DFT results

PBE+U predicts that Pd(100)|MgO|NiO|MgO at +1.7% strain has a work function of 3.38 eV, an energy of ordering (ΔE_order) of 91.6 meV, a stress in the film of -14.5 N/m and a work of separation W_sep of 0.737 J/m2.